crystal  system  theory  remark  result
interstitial H near the interface of HfO2 on In-terminated InP(001)  1.5 Å into the InP from interface 2, the lower cation-terminated (001) face of InP against HfO2, bonded to 1 P at charge +1, bonded to 1 P at charge -1  r2SCAN meta-GGA  one site in one model; one charge is only metastable; a charge may be bound only by the small cell; the same calculation in HSE06 missed its lab check  (+1/0) charge transition level above the VBM of InP 1.51 eV; (0/-1) charge transition level above the VBM of InP 1.35 eV
P_In near the Al2O3/In-terminated InP(001) interface  0.9 Å into the InP from interface 1, the upper cation-terminated (001) face of InP against Al2O3, at a site bonded to 3 O + 2 P  HISS  one site in one model; one charge is only metastable; a charge may be bound only by the small cell; the same calculation in HSE06 missed its lab check  (-1/-2) charge transition level above the VBM of InP 1.85 eV